Within r2SCAN+rVV10 with PBEsol's Born charges and ε∞, Zr-doped Sr4Ti3O10 (Ruddlesden-Popper phase, 1 Ti replaced per 2 formula units) (stress-free, space group C2/m, the ideal Ruddlesden-Popper cell's axes a ≤ b, single domain at 0 K and fixed strain) (remark: this method missed its lab check) is found to have an a-axis large-signal dielectric constant κ for a ±1 MV/cm field swing of 119, an induced dipole moment per unit volume along a at 1 MV/cm of 10.46 μC/cm2 and an energy storage density at 1 MV/cm along the a axis of 4.37 J/cm³.

Ruddlesden-Popper Sr2TiO4 in which La occupies 1 of the Sr sites and Sc occupies 1 of the Ti sites in each 4-formula-unit cell (lowest arrangement found, stress-free, space group P1, the ideal Ruddlesden-Popper cell's axes a ≤ b, single domain at 0 K and fixed strain) was studied in r2SCAN+rVV10 with PBEsol's Born charges and ε∞ (remark: this method missed its lab check; the cell is polar, so this may be a frozen ferroelectric's response), where its effective dielectric constant along the b axis over a ±1 MV/cm field range equals 61.1, its field-induced polarization at 1 MV/cm along the b axis, for the stiffer field polarity equals 5.24 μC/cm2, its charged energy density for a b-axis field of 1 MV/cm with the dielectrically stiffer polarity equals 2.47 J/cm³, its electric-field-induced polarisation under 1 MV/cm in the more polarisable sense of the b axis equals 5.41 μC/cm2 and its energy storage density at 1 MV/cm along b, in the softer direction equals 2.56 J/cm³.

perovskite SrTiO3 with 4 Sr replaced by Ba in a supercell of 8 formula units (one quasi-random cell, (001) film at -2% biaxial strain, space group P42mc, pseudocubic axes a ≤ b, single domain at 0 K and fixed strain) was studied in r2SCAN+rVV10 with PBEsol's Born charges and ε∞ (remark: this method missed its lab check; for one orientation of the dopants; the cell is polar, so this may be a frozen ferroelectric's response; omits the quantum motion that keeps real SrTiO3 non-polar), where its large-signal out-of-plane permittivity over ±1 MV/cm equals 28.5, its out-of-plane induced polarization at 1 MV/cm (stiffer sense) equals 2.34 μC/cm2 and its out-of-plane energy storage density at 1 MV/cm (stiffer polarity) equals 1.14 J/cm³.

the Ruddlesden-Popper form of Ca3Zr2O7 ((001) film at -2% biaxial strain, space group Cmc21, the ideal Ruddlesden-Popper cell's axes a ≤ b, single domain at 0 K and fixed strain) was studied in GGA-PBEsol (remark: not checked against measurements), where its large-signal out-of-plane permittivity over ±1 MV/cm equals 30.3, its out-of-plane induced polarization at 1 MV/cm equals 2.59 μC/cm2 and its electrostatic energy density stored at 1 MV/cm along the film normal equals 1.30 J/cm³.

Within LDA, TiO2 in the rutile structure with Hf occupying 1 of the Ti sites in 8 formula units (monodomain epitaxial (001) film, misfit strain 0%, C2/m symmetry, a ≤ b in the ideal rutile setting, at 0 K and constant strain) (remark: the same calculation in r2SCAN+rVV10 missed its lab check; undoped rutile TiO2 comes out much too soft) is found to have a large-signal out-of-plane permittivity over ±1 MV/cm of 202, an out-of-plane induced polarization at 1 MV/cm of 17.76 μC/cm2 and an electrostatic energy density stored at 1 MV/cm along the film normal of 8.42 J/cm³.

Within GGA-PBEsol, anatase TiO2 with 1 S for O in 8 formula units (stress-free, space group P1, the ideal anatase cell's axes a ≤ b, single domain at 0 K and fixed strain) (remark: the same calculation in r2SCAN+rVV10 missed its lab check; functionals give different space groups; the cell is polar, so this may be a frozen ferroelectric's response) is found to have an effective dielectric constant along the b axis over a ±1 MV/cm field range of 82.3, a field-induced polarization at 1 MV/cm along the b axis, for the stiffer field polarity of 6.95 μC/cm2, a charged energy density for a b-axis field of 1 MV/cm with the dielectrically stiffer polarity of 3.32 J/cm³, an electric-field-induced polarisation under 1 MV/cm in the more polarisable sense of the b axis of 7.44 μC/cm2 and an energy storage density at 1 MV/cm along b, in the softer direction of 3.66 J/cm³.

Within GGA-PBEsol, TiO2 in the rutile structure ((101) film at +2% biaxial strain, space group P1, the ideal rutile cell's axes, single domain at 0 K and fixed strain) (remark: the same calculation in r2SCAN+rVV10 missed its lab check; seems to include a switch that may be irreversible; undoped rutile TiO2 comes out much too soft) is found to have a large-signal out-of-plane permittivity over ±1 MV/cm of 425, an out-of-plane induced polarization at 1 MV/cm (stiffer sense) of 37.44 μC/cm2 and an out-of-plane energy storage density at 1 MV/cm (stiffer polarity) of 14.67 J/cm³.

rutile TiO2 with 2 Ti replaced by Ga and 1 oxygen vacancy in a supercell of 12 formula units (lowest arrangement found, stress-free, space group Pmm2, the ideal rutile cell's axes a ≤ b, single domain at 0 K and fixed strain) was studied in r2SCAN+rVV10 with PBEsol's Born charges and ε∞ (remark: this method missed its lab check; the cell is polar, so this may be a frozen ferroelectric's response; undoped rutile TiO2 comes out much too soft), where its dielectric constant along c between fields of ±1 MV/cm equals 227, its c-axis induced polarization at E = 1 MV/cm equals 20.05 μC/cm2 and its energy storage density at 1 MV/cm along c equals 7.55 J/cm³.

perovskite SrTiO3 with 1 Sr replaced by Ca in a supercell of 8 formula units (stress-free, space group P1, pseudocubic axes a ≤ b ≤ c, single domain at 0 K and fixed strain) was studied in GGA-PBEsol (remark: the same calculation in r2SCAN+rVV10 missed its lab check; functionals disagree on whether it's polar; seems to include a switch that may be irreversible; the cell is polar, so this may be a frozen ferroelectric's response; omits the quantum motion that keeps real SrTiO3 non-polar), where its dielectric constant along c between fields of ±1 MV/cm equals 231, its change in c-axis polarization on applying 1 MV/cm along c with the stiffer polarity equals 17.53 μC/cm2, its U_stored (1 MV/cm, E ∥ c, stiffer polarity) equals 6.26 J/cm³, its induced dipole moment per unit volume at 1 MV/cm along +c or −c, whichever is dielectrically softer equals 23.23 μC/cm2 and its ESD at 1 MV/cm (along c, softer polarity) equals 6.79 J/cm³.

rutile TiO2–SiO2 with (100) superlattice ordering (alternating 3 and 3 cation planes, relaxed to zero stress, space group P2/m, ideal rutile axes, single-domain response at constant strain and 0 K) was studied in GGA-PBEsol (remark: the same calculation in r2SCAN+rVV10 missed its lab check; undoped rutile TiO2 comes out much too soft), where its effective dielectric permittivity across the layers for a field swing of ±1 MV/cm equals 23.9, its polarization change ΔP⊥ under 1 MV/cm applied normal to the layers equals 2.03 μC/cm2 and its stored energy density at an out-of-plane field of 1 MV/cm equals 1.01 J/cm³.

Within r2SCAN+rVV10 with PBEsol's Born charges and ε∞, CaTiO3 crystallized in a perovskite lattice ((111) film at +2% biaxial strain, space group Pc, pseudocubic axes a ≤ b ≤ c, single domain at 0 K and fixed strain) (remark: this method missed its lab check; seems to include a switch that may be irreversible; the cell is polar, so this may be a frozen ferroelectric's response; r2SCAN+rVV10 overestimates undoped CaTiO3's permittivity) is found to have a large-signal out-of-plane permittivity over ±1 MV/cm of 280, an out-of-plane induced polarization at 1 MV/cm (stiffer sense) of 24.53 μC/cm2 and an out-of-plane energy storage density at 1 MV/cm (stiffer polarity) of 11.38 J/cm³.

Within LDA, anatase TiO2:Si (1 Si_Ti per 16 f.u.) (stress-free, space group P-4m2, the ideal anatase cell's axes a ≤ b, single domain at 0 K and fixed strain) (remark: the same calculation in r2SCAN+rVV10 missed its lab check) is found to have an effective dielectric constant along the b axis over a ±1 MV/cm field range of 45.4, an induced polarization ΔP along b at E = 1 MV/cm of 3.94 μC/cm2 and an energy stored per unit volume in a 1 MV/cm field parallel to b of 1.96 J/cm³.

perovskite SrTiO3 with 1 La for Sr and 1 Al for Ti in 4 formula units (lowest arrangement found, (111) film at 0% biaxial strain, space group P1, pseudocubic axes a ≤ b ≤ c, single domain at 0 K and fixed strain) was studied in LDA (remark: the same calculation in r2SCAN+rVV10 missed its lab check; functionals disagree on how polar it is; for one orientation of the dopants; the cell is polar, so this may be a frozen ferroelectric's response; omits the quantum motion that keeps real SrTiO3 non-polar), where its large-signal out-of-plane permittivity over ±1 MV/cm equals 89.3, its out-of-plane induced polarization at 1 MV/cm (stiffer sense) equals 6.49 μC/cm2 and its out-of-plane energy storage density at 1 MV/cm (stiffer polarity) equals 3.04 J/cm³.

Within LDA, rutile TiO2 with 2 Ti replaced by La and 1 oxygen vacancy in a supercell of 8 formula units (single-domain (110) film at 0 K, biaxial strain of -2%, lowest-energy atomic arrangement found, space group P1, ideal rutile basis with a ≤ b, constant-strain values) (remark: the same calculation in r2SCAN+rVV10 missed its lab check; the rutile cell is probably only metastable; the rutile cell is partly reconstructed; for one orientation of the dopants; undoped rutile TiO2 comes out much too soft) is found to have a large-signal out-of-plane permittivity over ±1 MV/cm of 13.4, an out-of-plane induced polarization at 1 MV/cm (stiffer sense) of 1.09 μC/cm2 and an out-of-plane energy storage density at 1 MV/cm (stiffer polarity) of 0.54 J/cm³.

Within LDA, (Al, Ta) co-doped rutile TiO2 with 1 Al and 1 Ta on Ti sites in 8 formula units (single-domain (101) thin film coherent with RuO2, at 0 K and constant strain, energetically preferred among sampled configurations, P1 structure, axes of the rutile parent cell) (remark: the same calculation in r2SCAN+rVV10 missed its lab check; for one orientation of the dopants; undoped rutile TiO2 comes out much too soft) is found to have a large-signal out-of-plane permittivity over ±1 MV/cm of 101, an out-of-plane induced polarization at 1 MV/cm (stiffer sense) of 8.29 μC/cm2 and an out-of-plane energy storage density at 1 MV/cm (stiffer polarity) of 4.04 J/cm³.

CaHfO3 crystallized in a perovskite lattice ((110) thin film at a biaxial misfit strain of +2%, Pnma symmetry, a ≤ b in pseudocubic notation, single-domain state at 0 K, mechanically clamped) was studied in LDA (remark: not checked against measurements), where its large-signal out-of-plane permittivity over ±1 MV/cm equals 25.0, its out-of-plane induced polarization at 1 MV/cm equals 2.12 μC/cm2 and its electrostatic energy density stored at 1 MV/cm along the film normal equals 1.06 J/cm³.

rutile TiO2 with 2 Ti replaced by Al and 1 oxygen vacancy in a supercell of 8 formula units (min-energy config. found, (101) film, +2% biaxial strain, SG P1, ideal rutile axes, monodomain, 0 K, const. strain) was studied in GGA-PBEsol (remark: the same calculation in r2SCAN+rVV10 missed its lab check; the cell is polar, so this may be a frozen ferroelectric's response; undoped rutile TiO2 comes out much too soft), where its large-signal out-of-plane permittivity over ±1 MV/cm equals 71.6, its out-of-plane induced polarization at 1 MV/cm (stiffer sense) equals 5.96 μC/cm2 and its out-of-plane energy storage density at 1 MV/cm (stiffer polarity) equals 2.90 J/cm³.

rutile TiO2–SnO2 with (101) superlattice ordering (1 and 1 cation planes in turn, stress-free, space group Pc, the ideal rutile cell's axes, single domain at 0 K and fixed strain) was studied in LDA (remark: the same calculation in r2SCAN+rVV10 missed its lab check; the cell is polar, so this may be a frozen ferroelectric's response; undoped rutile TiO2 comes out much too soft), where its effective dielectric permittivity across the layers for a field swing of ±1 MV/cm equals 23.5, its polarization induced by 1 MV/cm (normal to the layers, in the stiffer sense) equals 1.98 μC/cm², its energy density stored at 1 MV/cm (normal to the layers, in the stiffer sense) equals 0.99 J/cm³, its polarization induced by 1 MV/cm (normal to the layers, in the softer sense) equals 2.00 μC/cm² and its energy density stored at 1 MV/cm (normal to the layers, in the softer sense) equals 1.00 J/cm³.

perovskite SrTiO3 with 3 Sr replaced by Ba in a supercell of 4 formula units (lowest arrangement found, (001) film at +2% biaxial strain, space group Pmm2, pseudocubic axes a ≤ b, single domain at 0 K and fixed strain) was studied in GGA-PBEsol (remark: the same calculation in r2SCAN+rVV10 missed its lab check; for one orientation of the dopants; the cell is polar, so this may be a frozen ferroelectric's response; omits the quantum motion that keeps real SrTiO3 non-polar), where its large-signal out-of-plane permittivity over ±1 MV/cm equals 106, its out-of-plane induced polarization at 1 MV/cm equals 9.33 μC/cm2 and its electrostatic energy density stored at 1 MV/cm along the film normal equals 4.37 J/cm³.

Within GGA-PBEsol, BaZrO3 crystallized in a perovskite lattice (zero-stress I4/mcm structure, apc ≤ bpc ≤ cpc, single domain, fixed strain, T = 0 K) (remark: not checked against measurements; its symmetry isn't settled) is found to have an a-axis large-signal dielectric constant κ for a ±1 MV/cm field swing of 57.2, an induced dipole moment per unit volume along a at 1 MV/cm of 4.97 μC/cm2 and an energy storage density at 1 MV/cm along the a axis of 2.47 J/cm³.

CaTiO3 perovskite (2 Sc_Ti + 1 O vacancy per 8 f.u.) (most favorable arrangement found, cell and ions relaxed, space group P1, pseudo-cubic axes with a ≤ b ≤ c, monodomain fixed-strain response at 0 K) was studied in LDA (remark: the same calculation in r2SCAN+rVV10 missed its lab check; the cell is polar, so this may be a frozen ferroelectric's response; r2SCAN+rVV10 overestimates undoped CaTiO3's permittivity), where its effective dielectric constant along the b axis over a ±1 MV/cm field range equals 53.8, its field-induced polarization at 1 MV/cm along the b axis, for the stiffer field polarity equals 4.65 μC/cm2, its charged energy density for a b-axis field of 1 MV/cm with the dielectrically stiffer polarity equals 2.34 J/cm³, its electric-field-induced polarisation under 1 MV/cm in the more polarisable sense of the b axis equals 4.69 μC/cm2 and its energy storage density at 1 MV/cm along b, in the softer direction equals 2.36 J/cm³.

Within GGA-PBEsol, LaAlO3 crystallized in a perovskite lattice (single-domain P-1 film, (001) orientation, biaxial strain of 0%, a ≤ b in pseudocubic notation, fixed cell at 0 K) (remark: not checked against measurements; its symmetry isn't settled) is found to have a large-signal out-of-plane permittivity over ±1 MV/cm of 27.0, an out-of-plane induced polarization at 1 MV/cm of 2.30 μC/cm2 and an electrostatic energy density stored at 1 MV/cm along the film normal of 1.15 J/cm³.

rutile TiO2 with 1 Ti replaced by Zn and 1 oxygen vacancy in a supercell of 8 formula units (lowest-energy configuration found, relaxed at zero stress, space group Cm, ideal rutile axes a ≤ b, single domain, clamped, 0 K) was studied in r2SCAN+rVV10 with PBEsol's Born charges and ε∞ (remark: this method missed its lab check; the cell is polar, so this may be a frozen ferroelectric's response; undoped rutile TiO2 comes out much too soft), where its dielectric constant along c between fields of ±1 MV/cm equals 86.8, its change in c-axis polarization on applying 1 MV/cm along c with the stiffer polarity equals 7.32 μC/cm2, its U_stored (1 MV/cm, E ∥ c, stiffer polarity) equals 3.52 J/cm³, its induced dipole moment per unit volume at 1 MV/cm along +c or −c, whichever is dielectrically softer equals 7.87 μC/cm2 and its ESD at 1 MV/cm (along c, softer polarity) equals 3.83 J/cm³.

Within LDA, rutile TiO2 with 2 Ti replaced by In and 1 oxygen vacancy in a supercell of 12 formula units (lowest arrangement found, stress-free, space group Pm, the ideal rutile cell's axes a ≤ b, single domain at 0 K and fixed strain) (remark: the same calculation in r2SCAN+rVV10 missed its lab check; the rutile cell can't hold a distortion that may lower it; seems to include a switch that may be irreversible; the cell is polar, so this may be a frozen ferroelectric's response; undoped rutile TiO2 comes out much too soft) is found to have a dielectric constant along c between fields of ±1 MV/cm of 123, a change in c-axis polarization on applying 1 MV/cm along c with the stiffer polarity of 6.61 μC/cm2, a U_stored (1 MV/cm, E ∥ c, stiffer polarity) of 3.02 J/cm³, an induced dipole moment per unit volume at 1 MV/cm along +c or −c, whichever is dielectrically softer of 14.99 μC/cm2 and an ESD at 1 MV/cm (along c, softer polarity) of 6.59 J/cm³.